First-principles data

Q: What does r2SCAN+rVV10 give for a-GeTeSe (atomic ratio Ge:Te:Se = 44:21:35) (remark: a learned potential made the glass; its conductivities tend to be high)?
A: The Cahill-Watson-Pohl minimum thermal conductivity at T = 300 K is 0.31 W/mK, the Cahill-Pohl minimum thermal conductivity at high temperature is 0.32 W/mK, the longitudinal speed of sound is 2.54 km/s and the shear-wave velocity VS is 1.40 km/s.

Q: What does HSE give for tungsten on the gallium site (W_Ga) in a-InGaZnO4 (mean over sites) (remark: this method missed its lab check; a learned potential made the glass; only 3 of 6 sites gave a value)?
A: The vertical defect level above Ev, charge state +1 to +2 is 1.48 eV and the vertical charge transition level below the CBM, charge +1 to +2 is 1.22 eV.

Q: What does r2SCAN+rVV10 give for a-SiC:H (10 at.% Si, 55 at.% C and 35 at.% H, 2.283 g/cm3) (remark: a learned potential made the glass; the glass is under strong stress)?
A: The harmonic specific heat at 500 K is 1.41 kJ/(kg K) and the harmonic specific heat at 600 K is 1.60 kJ/(kg K).

Task: estimate the r2SCAN+rVV10 result for amorphous Hf80Ti20 oxide (remark: a learned potential made the glass).
Answer: harmonic specific heat at 500 K 0.362 kJ/(kg K) and harmonic specific heat at 600 K 0.374 kJ/(kg K)

Task: estimate the r2SCAN with HSE06's shift result for amorphous Ti61Sc39 oxide (remark: a learned potential made the glass).
Answer: computed optical band gap Eg from the Tauc plot 4.206 eV and n (λ = 633 nm) 2.317

Task: estimate the r2SCAN+rVV10 result for a-La19.4Te17.2O63.4 (remark: a learned potential made the glass).
Answer: Cahill-Watson-Pohl minimum thermal conductivity at T = 300 K 0.58 W/mK, Cahill-Pohl minimum thermal conductivity at high temperature 0.60 W/mK, longitudinal speed of sound 3.48 km/s and shear-wave velocity VS 1.83 km/s

Task: estimate the r2SCAN+rVV10 result for a-In33Ge5.8O61.2 (remark: a learned potential made the glass).
Answer: Cahill-Watson-Pohl minimum thermal conductivity at T = 300 K 0.89 W/mK, Cahill-Pohl minimum thermal conductivity at high temperature 0.99 W/mK, longitudinal speed of sound 4.99 km/s and shear-wave velocity VS 2.46 km/s

Q: What does r2SCAN+rVV10 give for a-Zn13.5Sn11.6In7.5W4.9O62.5 (remark: a learned potential made the glass)?
A: The ⟨Z*⟩ of In is 3.42 e, the ⟨Z*⟩ of O is -2.11 e, the ⟨Z*⟩ of Sn is 4.14 e, the ⟨Z*⟩ of W is 5.74 e and the ⟨Z*⟩ of Zn is 2.25 e.

Q: What does r2SCAN+rVV10 give for a-In31.5Zn5.2Sn3.6O59.7 (remark: a learned potential made the glass)?
A: The harmonic specific heat at 100 K is 0.169 kJ/(kg K), the harmonic specific heat at 150 K is 0.245 kJ/(kg K), the harmonic specific heat at 200 K is 0.302 kJ/(kg K), the harmonic specific heat at 250 K is 0.343 kJ/(kg K), the harmonic specific heat at 300 K is 0.372 kJ/(kg K) and the harmonic specific heat at 400 K is 0.407 kJ/(kg K).

Task: estimate the r2SCAN+rVV10 result for amorphous Ge68Ti32 oxide (remark: a learned potential made the glass).
Answer: ρ 3.75 g cm⁻³

Q: What does r2SCAN+rVV10 give for a-Hf9.2Nb7.5W6.9Zr6.3O70.2 (remark: a learned potential made the glass; the cells have voids)?
A: The Cahill-Watson-Pohl minimum thermal conductivity at T = 300 K is 0.78 W/mK, the Cahill-Pohl minimum thermal conductivity at high temperature is 0.84 W/mK, the longitudinal speed of sound is 4.22 km/s and the shear-wave velocity VS is 2.31 km/s.

Q: What does r2SCAN+rVV10 give for a-Si20.8Ca5.7Ti5.4B3.9O64.1 (remark: a learned potential made the glass; the cells have voids; this method failed its lab check; its conductivities tend to be low)?
A: The AF thermal conductivity at 100 K is 0.431 W/mK, the AF thermal conductivity at 150 K is 0.581 W/mK, the AF thermal conductivity at 200 K is 0.681 W/mK, the AF thermal conductivity at 250 K is 0.752 W/mK, the AF thermal conductivity at 400 K is 0.878 W/mK and the AF thermal conductivity at 500 K is 0.923 W/mK.